Q: What does rev-vdW-DF2 with spin-orbit coupling give for a 6-layer stack of WSe2 in AbA BcB CaC AbA CaC AbA stacking (sites lettered from the bottom, anions in capitals) (remark: not checked against measurements)?
A: The layer-projected weight of the valence band maximum (VBM) on layer 6 from the bottom is 6 %, the conduction band edge E$_{c}$ at 0.56 of the Γ–K distance from the zone center, relative to the vacuum level on the upper side is -4.200 eV, the CBM weight on layer 1 from the bottom is 24 %, the CBM weight on layer 2 from the bottom is 35 %, the CBM weight on layer 3 from the bottom is 23 % and the CBM weight on layer 4 from the bottom is 10 %.

Q: What does rev-vdW-DF2 with spin-orbit coupling give for a 6-layer stack of BN in Ab Bc Ca Bc Ca Bc stacking (stacking written from the bottom layer up, anion sites capitalized) (remark: not checked against measurements)?
A: The layer-projected weight of the valence band maximum (VBM) on layer 6 from the bottom is 0.00 %, the CB edge position (M point) vs. top vacuum level is -1.770 eV, the CBM weight on layer 1 from the bottom is 5 %, the CBM weight on layer 2 from the bottom is 16 %, the CBM weight on layer 3 from the bottom is 46 % and the CBM weight on layer 4 from the bottom is 20 %.